Computed values

Q: What does HSE06 ΔSCF on r²SCAN+rVV10 geometries give for a C atom (in CH3O; bonded to 3 H and O) of the adsorbed product of the step MeOH → OMe* + H* (MeOH dissociates at a bond to H) on bare rutile-phase TiO2 (110) substrate (surface coverage 0.87 nm⁻²) (remark: not checked against measurements; the product may have lower forms)?
A: The C 1s BE shift referenced to C with 3 H and one O as bonded neighbours in methanol vapour is -0.56 eV.

Q: What does r²SCAN+rVV10 give for single Ca atom on free-standing monolayer 1H-MoSe2 with a V_MoSe6 vacancy complex (one Mo and its six Se neighbours missing) (landing site, 74 atoms in the sheet supercell)?
A: The HOMO level, with the atom-side vacuum level as zero is -5.30 eV and the lowest unoccupied molecular orbital (LUMO) energy with respect to the vacuum on the atom's side of the sheet is -5.04 eV.

Q: What does DFT (r2SCAN) give for the point defect Mo_{Zr} in zirconium carbide (ZrC) in No. 225 (remark: not checked against measurements)?
A: The defect formation energy of dissolved Mo, chemical potentials fixed by bulk Mo and bulk Zr is 2.15 eV.

Q: What does ωB97M-V/SMD//B3LYP-D4 give for the first intermediate of Si-Si bond rupture in the silicon model cluster SiF3-SiH2OH by OH⁻ in water (3 further explicit waters, etchant at 1 mol/L, associative path; at this point: adduct)?
A: The Wiberg bond index (WBI) for the Si-Si bond to the departing group is 0.86, the central Si atomic charge (IAO) is 1.60 e, the IAO charge q(Si) of the leaving atom is 0.73 e and the Wiberg bond index of the newly formed Si–O bond is 0.68.